Calculated properties

Task: estimate the r²SCAN+rVV10 result for NaAcPo₂ [R3̄m, no. 166].
Answer: 1D u_rms(Na) at 298 K 0.175 Å, 1D u_rms(Ac) at 298 K 0.119 Å and 1D u_rms(Po) at 298 K 0.122 Å

Q: What does r²SCAN+rVV10 give for Rb₃K₃SrI₈ [R3̄m, no. 166]?
A: The 1D u_rms(Rb) at 298 K is 0.196 Å, the 1D u_rms(K) at 298 K is 0.196 Å, the 1D u_rms(Sr) at 298 K is 0.178 Å and the 1D u_rms(I) at 298 K is 0.189 Å.